Task: estimate the rev-vdW-DF2 result for the reaction Cu(P(CH3)3)(Cp)* → Cu(P(CH3)3)* + (Cp)* on Al-terminated θ-CuAl2(001) precovered with 3.3 (Cp) per nm² (1.83 nm² cell) (remark: this method missed its lab check on clean surfaces' barriers; the barrier may be far too high, as the path may not begin at the reactant's lowest pose; the surface itself rearranges; the layer rearranges into a higher form than its reference, and a lower one may exist; the search may have missed a lower arrangement of the layer; it binds differently on the clean surface).
Answer: ETS(covered) − ETS(clean), both relative to the gas phase 1.51 eV